Compound	Symmetry	Case	Theory	Result
NbIr	P4/mmm	Ca substituting for Ir, 1 in 16	r2SCAN	ΔE<sub>sub</sub> 3.35 eV
monoclinic InRbSSe	P2/m	-	PBEsol	E<sub>f</sub> -0.86 eV per atom